Simulation summary

* C on Si's site near the interface of nitrided SiO2 on the polar faces of 4H-SiC, 0.7 Å into the 4H-SiC from interface 1, the Si face, (0001), of 4H-SiC against nitrided SiO2, at a site bonded to 3 C + 1 N: DFT-HSE06 (remark: one site in one model; this method missed its lab check) isotropic part of the C1̄3 hyperfine tensor on the atom with the most spin, charge state -1 127.8 MHz